* pristine GaN(10-10), band of the rock of CH3 bonded to N (the 3rd highest in wavenumber of 3 such; one mode per cell) at the reacting site after the step SiMe3(NMe2) → SiMe3* + NMe2*, 1.0 nm² surface cell: rev-vdW-DF2 (remark: the product may have lower forms) harmonic wavenumber 1034 1/cm
* α-quartz SiO2 (P3221), S on O's site next to Zr on Si's site, charge -1, spin 1/2, about C1 symmetry, nucleus: S with 1 Si at 2.02 Å and 1 Zr at 2.47 Å, part of the defect, 2.47 Å from the atom with the most spin: DD-PBE0 on HSE06 geometries e²Qq/h of ³³S -16.8 MHz, site spin magnetisation (Voronoi-cell integration) 0.051 electrons
* amorphous 3:1:1 indium-gallium-zinc oxide, O atom (bonded to 2 In and 2 Ga; 3.81 Å from the defect) at interstitial H (charge +1; as a hydroxyl; nearest metals In at 2.6 Å, Ga at 2.7 Å, In at 2.7 Å, In at 2.8 Å and In at 2.8 Å): r²SCAN (remark: not checked against measurements; a learned potential made the glass; without the cell's charged background, about 0.2 eV higher per unit of positive charge; with the core hole its sign may differ) O 1s BE shift (initial state only) vs. mean O BE of the defect-free film 0.80 eV, ΔEB(O 1s, initial state) with respect to the same site in the defect-free cell 0.10 eV
* Ta3B4 (Immm, No. 71): r²SCAN (remark: not checked against measurements) ballistic-limit conductance per cross-sectional area, current crossing the (001) plane 0.613 ×10¹⁵ S/m², ballistic-limit conductance per cross-sectional area, current crossing the (100) plane 0.804 ×10¹⁵ S/m², ballistic-limit conductance per cross-sectional area, current crossing the (010) plane 0.713 ×10¹⁵ S/m², ballistic-limit conductance per cross-sectional area, current crossing the (110) plane 0.723 ×10¹⁵ S/m², ballistic-limit conductance per cross-sectional area, current crossing the (101) plane 0.797 ×10¹⁵ S/m², ballistic-limit conductance per cross-sectional area, current crossing the (011) plane 0.709 ×10¹⁵ S/m²